DFT results

Task: estimate the HISS result for MgScCuZn in F-43m (remark: without LO-TO splitting).
Answer: highest Γ-point phonon frequency 264 cm⁻¹

Q: What does HSE06 hybrid DFT give for Ga3AlN4 in R3m (+1.6% uniaxial strain along [11-20])?
A: The lowest optical phonon frequency at Γ (imaginary shown as negative) is 107.2 cm⁻¹.

Q: What does r2SCAN meta-GGA give for cubic BAs in F-43m (+5.4% [110]/[001] shear strain)?
A: The energy relative to the unstrained structure is 19.64 meV per atom and the σ_shear is 8.492 GPa.

Task: estimate the DFT (PBEsol) result for intermetallic BaSrCuZn in R3m.
Answer: lowest optical phonon frequency at Γ (imaginary shown as negative) 54.45 cm⁻¹, phonon contribution to the basal-plane electrical resistivity at 300 K 27.27 micro-ohm cm, c-axis ρ_e-ph at 300 K 37.26 micro-ohm cm, EPC constant λ 0.330 and electron mean free path at 300 K 6.622 nm

Task: estimate the DFT (PBEsol) result for MgCdZn2Te2S2 in P2.
Answer: harmonic mean of the directional hole effective masses 0.297 m0, isotropic shear modulus μ (Hill approximation) 19.68 GPa, VRH Young's modulus 52.49 GPa, highest zone-center phonon frequency of the computed cell 318.9 cm⁻¹, alloy formation enthalpy from the P-42m parent compounds MgCdZn2S4 and MgCdZn2Te4 48.54 meV per atom and ν (Hill average) 0.334

Q: What does DFT-LDA give for HfVSi in P4/nmm?
A: The calculated band gap E_g is 0.00 eV.

Task: estimate the r2SCAN meta-GGA result for the gallium bismuth arsenide Ga2BiAs in R3m.
Answer: mean atomic volume 27.3 Å3/atom

Task: estimate the rVV10 result for intermetallic Hf4CoAl in I422.
Answer: DOS within ~0.2 eV of E_F 1.005 states/eV per atom

Task: estimate the PET-OMAD-S+D3(BJ) (machine-learned potential) result for AgCuIn2S2Te2 in C2.
Answer: ΔE_f -0.28 eV atom⁻¹

Q: What does DFT (PBEsol) give for Ag2Al2SeS3 in C2?
A: The conduction-band effective mass is 0.19 m0.

Q: What does HSE06 hybrid DFT give for the scandium indium aluminum nitride Sc2InAlN4 in P4mm?
A: The calculated band gap E_g is 1.26 eV.

Q: What does r2SCAN+rVV10 give for intermetallic Ru2CuZn in P4mm?
A: The lowest optical phonon frequency at Γ (imaginary shown as negative) is 134.4 cm⁻¹.

Task: estimate the r2SCAN meta-GGA result for the zinc nitride ZnN2 in C2/m (fixed HgN2 cell) (remark: doubtful).
Answer: avg. NN distance at the Zn site (10 neighbors) 3.571 angstrom

Q: What does r2SCAN meta-GGA give for intermetallic V5Al in Cmmm (at p = 10 GPa)?
A: The DOS within ~0.2 eV of E_F is 0.876 states/eV per atom.

Q: What does r2SCAN meta-GGA give for PbSn4SeTe4 in I4/mmm?
A: The cell parameter a is 4.479 angstrom, the unit-cell edge length c is 31.65 angstrom, the mass density is 6.649 g cm⁻³ and the mean nearest-neighbour distance is 3.132 angstrom.

Q: What does DFT-LDA give for La2SeSO6Cl2 in Pm (remark: doubtful)?
A: The harmonic mean of the directional hole effective masses is 6.872 m0.